{"compound": "NbPd2", "space_group": "Immm, no. 71", "system": "(010) surface plane, 11.7 Å film", "method": "LDA", "work function Φ [eV]": 4.73}
{"compound": "NaAgTl2F6", "space_group": "R3", "system": "O substituting for F (2-fold site), 1 in 18", "method": "optB88-vdW", "total magnetization of the cell [μB]": 1, "largest atomic spin magnetic moment [μB]": 0.452}